{"compound": "rhombohedral Ti3VC3N", "space_group": "R3m", "system": "(11-20) surface, 6.0 Å film", "method": "HSE", "work function Φ [eV]": 3.7}
{"compound": "TiAuAl", "space_group": "F-43m", "system": "(110) surface, 6.4 Å film", "method": "r²SCAN", "work function Φ [eV]": 4.2}
{"compound": "monoclinic YLa5Sb6", "space_group": "C2/m", "system": "(010) surface, 13.6 Å film", "method": "r²SCAN", "work function Φ [eV]": 3.5}
{"compound": "monoclinic ZnAgNiLa2", "space_group": "P2_1/m", "system": "(010) surface, 4.5 Å film", "method": "GGA-PBEsol", "work function Φ [eV]": 3.1}
{"compound": "rhombohedral Pd2Te3", "space_group": "R-3m", "system": "(11-20) surface, 4.0 Å film", "method": "r²SCAN", "work function Φ [eV]": 5.0}
{"compound": "tetragonal AlZn4Cu4", "space_group": "I4/mmm", "system": "(100) surface, 7.8 Å film", "method": "LDA", "work function Φ [eV]": 4.5}
{"compound": "tetragonal In4Zr5Hf", "space_group": "P4/mmm", "system": "(110) surface, 4.4 Å film", "method": "r2SCAN+SOC", "work function Φ [eV]": 3.9}
{"compound": "tetragonal NiMo4Ta5", "space_group": "P4/mmm", "system": "(101) surface, 9.4 Å film", "method": "vdW-DF2", "work function Φ [eV]": 3.3}
{"compound": "trigonal Ir3Si2", "space_group": "P-3m1", "system": "(11-20) surface, 6.0 Å film", "method": "r2SCAN+SOC", "work function Φ [eV]": 5.1}
{"compound": "Zn6AgAu8", "system": "(0001) film, about 11 Å thick (on the ordered crystal's own axes), with Ni for the outermost Au", "method": "GGA-PBEsol", "remark": "doubtful: the k-mesh, or the interpolation on it, may be too coarse", "work function Φ [eV]": 4.7}
{"compound": "SrAuIn", "space_group": "Pnma", "system": "(010) surface, 9.5 Å film", "method": "GGA-PBEsol", "work function Φ [eV]": 3.4}
{"compound": "Y3Fe4Ga4", "space_group": "I-43m", "system": "(001) surface, 10.9 Å film", "method": "HSE12", "remark": "doubtful", "work function Φ [eV]": 4.6}
{"compound": "PtPd3Au2", "space_group": "P4/mmm", "system": "(110) surface, 11.9 Å film", "method": "GGA-PBEsol", "work function Φ [eV]": 5.4}
{"compound": "monoclinic Cu8AuNi2", "space_group": "C2/m", "system": "(001) surface, 11.0 Å film", "method": "vdW-DF3-opt1", "work function Φ [eV]": 4.7}
{"compound": "Sc6Te3SeS2", "space_group": "C2/m", "system": "(010) surface, 5.8 Å film", "method": "HSE12s", "work function Φ [eV]": 3.0}
{"compound": "LaNiGe", "space_group": "P63/mmc", "system": "(11-20) surface, 6.2 Å film", "method": "GGA-PBEsol", "work function Φ [eV]": 3.6}
{"compound": "Sn2RhCa", "system": "(001) film, about 15 Å thick, with In for the outermost Sn", "method": "GGA-PBEsol", "work function Φ [eV]": 4.0}
{"compound": "BaCaGe", "space_group": "Pnma", "system": "(100) surface, 12.7 Å film", "method": "r²SCAN", "remark": "doubtful", "work function Φ [eV]": 3.6}
{"compound": "tetragonal MoNbO4", "space_group": "I-4m2", "system": "(100) surface, 4.0 Å film", "method": "r²SCAN", "work function Φ [eV]": 4.1}
{"compound": "tetragonal Pd2Pt2Co", "space_group": "I4/mmm", "system": "(110) surface, 5.7 Å film", "method": "HSE", "work function Φ [eV]": 5.0}
{"compound": "tetragonal Ni3Mn", "space_group": "I4/mmm", "system": "(100) surface, 3.5 Å film", "method": "GGA-PBEsol", "remark": "not the ground state", "work function Φ [eV]": 4.6}
{"compound": "AlY", "system": "(001) film, about 11 Å thick, with Si for the outermost Al", "method": "HISS", "work function Φ [eV]": 2.9}
{"compound": "monoclinic ZrHf4Se8Te2", "space_group": "Cm", "system": "sheet, 2 layers", "method": "rVV10", "work function Φ [eV]": 5.1}
{"compound": "rhombohedral Np2NSb", "space_group": "R-3m", "system": "(11-20) surface, 5.0 Å film", "method": "LDA", "work function Φ [eV]": 3.6}